When rhombohedral HS2V (R3m, no. 160) is calculated with r2SCAN meta-GGA, the directionally averaged hole effective mass (harmonic mean) is 2.365 m0.
We ran DFT (PBEsol) on FeSbTe (P21/c) (+1.5% uniaxial strain along [100]) and found that its directionally averaged hole effective mass (harmonic mean) is 0.630 m0, its strain energy is 2.705 meV/atom and its longitudinal stress in uniaxial tension (+) or compression (−) is 2.945 GPa.
When Na2LiSbTe4 (I-4) is calculated with DFT-LDA (remark: doubtful: the gap is so narrow that the bands may be inverted), the directionally averaged hole effective mass (harmonic mean) is 0.594 m0.
When α-germanium selenide (-0.75% strain applied along the [010] axis) is calculated with DFT-LDA, the directionally averaged hole effective mass (harmonic mean) is 1.155 m0.
We ran r2SCAN+D3(BJ) on monoclinic C4O2Te4 (P21/c, no. 14) and found that its directionally averaged hole effective mass (harmonic mean) is 1.280 m0.
We ran r2SCAN+D3(BJ) on trigonal Al2MgO6Si (P-3m1, no. 164) and found that its directionally averaged hole effective mass (harmonic mean) is 1.296 m0 and its median of the optical transition energies is 12.96 eV.
When Ca3Al3Si2NbO14 (P321) is calculated with DFT-LDA (remark: doubtful), the directionally averaged hole effective mass (harmonic mean) is 2.975 m0.
We ran r2SCAN meta-GGA on rhombohedral barium bismuth indium oxide (BaBi2In2O7) (R32, no. 155) (remark: doubtful) and found that its directionally averaged hole effective mass (harmonic mean) is 3.047 m0.
We ran DFT (PBEsol) on triclinic ordered Hf0.5Ti0.5MoO5 (P-1, no. 2) (+1.6% strain applied along the [001] axis) (remark: doubtful) and found that its directionally averaged hole effective mass (harmonic mean) is 0.657 m0.
We ran r2SCAN meta-GGA on tetragonal calcium hafnium titanium oxide (Ca3HfTiO7) (I4mm, no. 107) (under 8 GPa pressure) and found that its directionally averaged hole effective mass (harmonic mean) is 1.320 m0.
When CTe2 (Pbcn) is calculated with rMS-RPBEl (remark: doubtful), the directionally averaged hole effective mass (harmonic mean) is 0.513 m0.
We ran HSE06+D3 on monoclinic C4H3N3 (Pc, no. 7) (+3% strain applied along the [001] axis) (remark: doubtful) and found that its directionally averaged hole effective mass (harmonic mean) is 6.066 m0.
We ran DFT-LDA on LiS (P63/mmc) (+4.5% biaxial strain in the (0001) plane, other dimensions held) (remark: doubtful) and found that its directionally averaged hole effective mass (harmonic mean) is 0.880 m0.
We ran r2SCAN+D3(BJ) on monoclinic silicon tetrafluoride (SiF4) (C2/c, no. 15) (remark: doubtful) and found that its directionally averaged hole effective mass (harmonic mean) is 6.817 m0.
When triclinic C11H12FAtN4O3 (P1, no. 1) is calculated with r2SCAN+D3(BJ) (remark: doubtful: the cell isn't fully relaxed), the directionally averaged hole effective mass (harmonic mean) is 2.421 m0.
When triclinic ordered BeSn0.5Ge0.5P0.5As1.5 (P1, no. 1) is calculated with DFT (PBEsol), the directionally averaged hole effective mass (harmonic mean) is 0.195 m0.